Calculated properties

## HfMgPtZn (F-43m)
DFT-PBEsol results
bulk modulus: 134 GPa

## BN (P-6m2)
rev-vdW-DF2 results
bulk modulus: 140 GPa
measured: BN (zinc blende, F-43m): bulk modulus 400 GPa (300 K)

## Ag2Pd6Pt (C2/m)
DFT-PBEsol results
bulk modulus: 189 GPa

## La4O10PbSn (P2/m)
DFT-r2SCAN results
bulk modulus: 153 GPa

## Ag2S4SnTi (Pmn21)
PET-OMat-S (machine-learned potential) results
bulk modulus: 38 GPa

## Hf6In2N (Fm-3m)
DFT-PBEsol results
bulk modulus: 138 GPa

## CaMg3F8 (Immm)
PBE0 results
bulk modulus: 89 GPa

## manganese ditelluride (P-3m1)
r²SCAN+rVV10 results
bulk modulus: 35 GPa
measured: MnTe2 (pyrite, Pa-3): bulk modulus 32.4 GPa

## TiV3 (Cmcm)
PET-OMAD-S (machine-learned potential) results
bulk modulus: 145 GPa

## Pd2Ta3 (I4/mmm)
EAM (force field) results
bulk modulus: 171 GPa

## Ga2MgN8P2Zn3 (P1)
DFT-PBEsol results
bulk modulus: 186 GPa

## CdCsF5K2 (Immm)
SevenNet-l3i5 (machine-learned potential) results
bulk modulus: 32 GPa

## TlAlSe2 (I4/mcm)
r²SCAN+rVV10 results
bulk modulus: 35 GPa

## Al2GaNiRh2Ti3 (Amm2)
DFT-HSE06 results
bulk modulus: 175 GPa

## Hf2KLaO6 (C2/m)
DFT-r2SCAN results
bulk modulus: 92 GPa

## BiInNi (F-43m)
DFT (LDA) results
bulk modulus: 96 GPa

## AsGa6NP4 (R3)
PET-OMAD-S (machine-learned potential) results
bulk modulus: 85 GPa

## Cu21GeSi2 (Immm)
PET-MAD-S 1.6 (machine-learned potential) results
bulk modulus: 136 GPa

## Au2Cr3Pt3 (Cmmm)
PET-OMat-S (machine-learned potential) results
remark: not the ground state
bulk modulus: 154 GPa

## Bi3La4SbY4 (I4mm)
DFT-r2SCAN results
bulk modulus: 56 GPa

## CrITe2 (C2/m)
MACE-MPA-0+D3(BJ) (machine-learned potential) results
remark: doubtful: it relaxed to a cell whose proportions differ from the given one's by over 8%
bulk modulus: 24 GPa

## MnS6Ta2 (C2/m)
rVV10 results
bulk modulus: 44 GPa

## CrN5Ti2Zr2 (I4/mmm)
DFT-PBEsol results
bulk modulus: 264 GPa

## LaO8Sr2Y (Cm)
DFT-PBEsol results
bulk modulus: 76 GPa